Computed values

Task: estimate the HSE06+D3(BJ) result for monoclinic VSCl (C2/m) (remark: doubtful: the run may have ended in a false, metastable or unconverged electronic or spin state).
Answer: density of states within about 0.2 eV of the Fermi level 0.114 states/eV per atom, spin polarisation near the Fermi level -4.64 % and largest spin moment on one atom 0.579 μB

Q: What does PBEsol give for CuHfN2 (I41/amd)?
A: The density of states within about 0.2 eV of the Fermi level is 0.438 states/eV per atom, the shear modulus (Hill average) is 84.42 GPa, the Young's modulus (Hill average) is 221.0 GPa, the elastic constant C11 is 453.3 GPa, the elastic constant C12 is 188.9 GPa and the elastic constant C13 is 140.5 GPa.

Task: estimate the r2SCAN result for Sr2PdCu (R3m).
Answer: density of states within about 0.2 eV of the Fermi level 0.652 states/eV per atom, mean Fermi velocity 4.925 10⁵ m/s, shear modulus (Hill average) 10.60 GPa, Young's modulus (Hill average) 27.94 GPa, elastic constant C11 62.20 GPa and elastic constant C12 29.19 GPa

Q: What does N12 give for orthorhombic Cu3Ba2S5 (Cmmm)?
A: The density of states within about 0.2 eV of the Fermi level is 0.330 states/eV per atom.

Q: What does SCAN give for cubic SnCu4Pd (F-43m)?
A: The density of states within about 0.2 eV of the Fermi level is 0.474 states/eV per atom.

Task: estimate the PBEsol result for rhombohedral PbCuF6 (R-3).
Answer: density of states within about 0.2 eV of the Fermi level 0.320 states/eV per atom, spin polarisation near the Fermi level -99.54 %, shear modulus (Hill average) 13.75 GPa, Young's modulus (Hill average) 32.04 GPa, elastic constant C11 29.53 GPa and elastic constant C12 -4.36 GPa

Task: estimate the AM05 result for W2Re (Cmmm).
Answer: density of states within about 0.2 eV of the Fermi level 0.720 states/eV per atom

Task: estimate the rVV10 result for monoclinic CdNb2Cl6 (C2/m).
Answer: density of states within about 0.2 eV of the Fermi level 0.364 states/eV per atom